compound  symmetry  case  functional  remark  result
ordered Hf$_{0.5}$Ti$_{0.5}$C  #123  -  DFT-PBEsol  -  volume 11.1 Å³/atom
Be  #194  -  DFT (LDA)  -  density of states within about 0.2 eV of the Fermi level 0.059 states/eV per atom; Drude plasma energy (mean over directions) 5.628 eV; Drude plasma energy (in the basal plane) 6.024 eV; Drude plasma energy (along c) 4.738 eV; resistivity times mean free path, ρλ (mean over directions) 19.47 10⁻¹⁶ Ω m²; resistivity times mean free path, ρλ (in the basal plane) 17.38 10⁻¹⁶ Ω m²
PtCu3  Pm-3m  +0.75% biaxial strain in the (111) plane  DFT-PBEsol  without LO-TO splitting  highest zone-center phonon 238 cm-1
HfSiC2  P-4m2  -0.75% biaxial strain in the (001) plane  vdW-DF-C09  -  energy relative to the unstrained cell 1.255 meV/atom; mean in-plane stress, positive in tension -2.050 GPa